Simulation summary

* full-Heusler Co2MnGe, transition: Curie: r²SCAN linear response, Monte Carlo Curie temperature by linear response 1090 K [expt.: Curie temperature = 905 K (bulk)]